Task: estimate the r2SCAN meta-GGA result for Ti_Si + H near the Si₄O₅N₂/Si(001) interface (3.1 angstroms inside the silicon from interface 1) (remark: one site in one model; the passivant doesn't stay bonded at the defect; includes a wider rearrangement of the stack; not checked against measurements).
Answer: Eb (positive if bound) vs. H_i at a depth of 5.5 Å in Si, at EF = Ev(Si) 0.71 eV